{"compound": "a single W adatom on Ru(0001) with a quarter monolayer of C", "method": "r2SCAN+rVV10", "remark": "the added element's arrangement is assumed", "nearest-neighbour distance to C at the saddle point for the most facile hop [angstrom]": 2.01, "height h at the TS of the most favorable hop, above the top atom of the clean surface [angstrom]": 0.80, "Bader charge at the saddle point of the lowest-barrier hop [e]": 0.84, "magnitude of the adatom's Hirshfeld spin moment at the transition state of the lowest-barrier hop [μB]": 0.00}